Simulation summary

Cs2Ga2As2O (C2/m, monoclinic) | MACE-MPA-0 (machine-learned potential) (remark: without LO-TO splitting) | highest optical phonon frequency at Γ: 572 cm⁻¹